Calculated properties

PBE+D3(BJ) gives SnSb₂O₆ (R3) (+1.5% strain applied along the [112̄0] axis) an E_strain of 0.169 meV per atom and a σ_uniaxial (tensile > 0) of 0.243 GPa.